First-principles data

According to rev-vdW-DF2, the formation of MoBr₂* and NH* from Mo(NH)Br₂* on the Mo/N-terminated (001) facet of β-phase Mo₂N (remark: the saddle has no imaginary mode on a rigid slab) has a Mo-N distance in the transition state (breaking bond) of 2.74 Å, a net Bader charge on the adsorbate in the transition state of -1.13 e and a zero-point correction to the forward barrier of -0.05 eV.